{"formula": "perovskite Ti3AlC", "xc": "WC", "remark": "without LO-TO splitting", "top optical phonon [cm-1]": 714}
{"formula": "Sc2Ru2Al", "sg": "No. 71", "case": "on the lattice of Sc2Co2Al", "xc": "DFT-r2SCAN", "remark": "without LO-TO splitting", "top optical phonon [cm-1]": 458}
{"formula": "Ca2CdS3", "sg": "Immm", "xc": "DFT-PBEsol", "remark": "without LO-TO splitting", "top optical phonon [cm-1]": 420}
{"formula": "HgSbP", "sg": "Cm", "xc": "rVV10", "remark": "doubtful: it relaxed to a cell whose proportions differ from the given one's by over 8%; without LO-TO splitting", "top optical phonon [cm-1]": 326}
{"formula": "vacancy-ordered double perovskite Cs2ZrBr6", "sg": "No. 225", "xc": "rev-vdW-DF2", "remark": "without LO-TO splitting", "top optical phonon [cm-1]": 224}
{"formula": "LiSi2P3", "sg": "No. 44", "case": "+0.75% shear strain between [001] and [100]", "xc": "DFT-r2SCAN", "remark": "without LO-TO splitting", "top optical phonon [cm-1]": 526}
{"formula": "MgRh2PtB", "sg": "No. 123", "xc": "DFT-HSE06", "remark": "without LO-TO splitting", "top optical phonon [cm-1]": 643}
{"formula": "SrNa2SiS3Se", "sg": "No. 1", "case": "on the lattice of SrAg2SiS3Se", "xc": "PET-MAD-S 1.6 (machine-learned potential)", "remark": "without LO-TO splitting", "top optical phonon [cm-1]": 499}
{"formula": "VSnS2Se2", "sg": "P-3m1", "case": "-1% biaxial strain in the (0001) plane", "xc": "rVV10", "remark": "without LO-TO splitting", "top optical phonon [cm-1]": 349}
{"formula": "BaZrSb2O8", "sg": "P-3m1", "xc": "DFT (LDA)", "remark": "without LO-TO splitting", "top optical phonon [cm-1]": 932}
{"formula": "AgCo2Al3", "sg": "No. 123", "xc": "DFT-PBEsol", "remark": "without LO-TO splitting", "top optical phonon [cm-1]": 375}
{"formula": "BeMg2ZnSeTe3", "sg": "Amm2", "xc": "DFT-r2SCAN", "remark": "without LO-TO splitting", "top optical phonon [cm-1]": 442}